| formula | symmetry | case | theory | result |
|---|---|---|---|---|
| In$_{3}$Al$_{2}$N$_{2}$P$_{3}$ | R3m, No. 160 | (11-20) surface, 5.7 Å film | optB88-vdW | EA 4.62 eV |
| PbBiAsO$_{5}$ | P-1, No. 2 | - | r²SCAN+rVV10 | CBM effective mass 0.57 m0 |
| MgS$_{2}$ | R-3m, No. 166 | (11-20) surface, 3.9 Å film | HSE06@PBE | ionisation energy 6.33 eV |
| Ba2SrAu6 | P6/mmm | (10-10) surface, 7.1 Å film | r²SCAN+SOC | N(E) within ~0.2 eV of E$_{F}$ 0.278 states/eV per atom |
| Y3Rh8Ga | Cm | neutral Y vacancy (next to 3 Ga, 12 Rh and 1 Y), 36-atom cell | DFT (r2SCAN) | N(E) within ~0.4 eV of E$_{F}$ 0.799 states/eV per atom |
| Mg$_{2}$IrSi$_{2}$ | P4/mbm, No. 127 | (100) surface, 9.3 Å film | DFT (r2SCAN) | N(E) within ~0.2 eV of E$_{F}$ 0.379 states/eV per atom |
| CaRhSiN | P4/nmm, No. 129 | - | MACE-MPA-0 (machine-learned potential) | Voigt–Reuss–Hill shear modulus 49.32 GPa; Young's modulus E in the Hill approximation 128.5 GPa; elastic modulus C$_{11}$ 147.0 GPa; elastic modulus C$_{12}$ 79.66 GPa; elastic modulus C$_{13}$ 82.84 GPa; elastic modulus C$_{33}$ 205.8 GPa |
| HfTi$_{3}$Bi$_{2}$P$_{2}$ | P3m1, No. 156 | - | DFT-PBEsol | formation energy per atom -0.85 eV atom⁻¹ |
| hexagonal LaH$_{3}$O$_{3}$ | P6$_{3}$/m, No. 176 | (0001) surface, 5.7 Å film | HISS | EA 0.92 eV |
| NaLa$_{2}$FeO$_{6}$ | R-3, No. 148 | $\mathrm{Co_{Fe}}$ defect, 1 in 4 | r²SCAN+rVV10 | cell spin magnetic moment 11 μ_B; maximum spin magnetic moment on a single atom 2.472 μ_B |
| ZrTaRu | I4mm, No. 107 | - | MACE-MPA-0 (machine-learned potential) | Voigt–Reuss–Hill shear modulus 67.05 GPa; Young's modulus E in the Hill approximation 180.0 GPa; elastic modulus C$_{11}$ 340.1 GPa; elastic modulus C$_{12}$ 147.6 GPa; elastic modulus C$_{13}$ 141.0 GPa; elastic modulus C$_{33}$ 218.5 GPa |
| ScNbRuRh | F-43m, No. 216 | $\mathrm{v_{Ru}}^{0}$ defect, 32-atom cell | DFT (LDA) | N(E) within ~0.4 eV of E$_{F}$ 0.814 states/eV per atom |